Computed values

the reaction BH2N(C(CH3)(NCH3))(CH3)* → BHN(C(CH3)(NCH3))(CH3)* + H* on Rh(111)
functional: rev-vdW-DF2
stretched B-H bond length in the TS geometry (bond breaking): 1.72 Å
magnitude of the imaginary frequency at the transition state in the rigid-slab approximation: 245 1/cm
net QTAIM charge on the adsorbate in the transition state: 0.14 e
ZPE correction to E_a,fwd: -0.07 eV